First-principles data

a-InGaZnO$_{4}$ obtained at a quenching rate of 3 K ps⁻¹, O vacancy (charge +1; the missing O was bonded to 2 In and 1 Ga; nearest metals In at 2.0 Å, Ga at 2.0 Å, In at 2.1 Å, Ga at 3.3 Å and Zn at 3.5 Å)
functional: LAK on r2SCAN geometries
remark: not checked against measurements; a learned potential made the glass; it may ionize in a larger cell; this form is never the stable one in HSE06
rms width of the whole ESR spectrum from In, Ga and H hyperfine coupling: 365.3 mT
standard deviation of the complete electron paramagnetic resonance line shape from hyperfine coupling to all indium, gallium and hydrogen nuclei but the single largest contributor: 82.4 mT
participation ratio (PR) of the spin density as a fraction of a roughly 170-atom cell: 0.052